Calculated properties

post-perovskite CaPtO₃(010) covered by monoclinic ZrTe₃(001) by r²SCAN+rVV10 => shortest distance across 3.18 Å, interface dipole 3.22 eV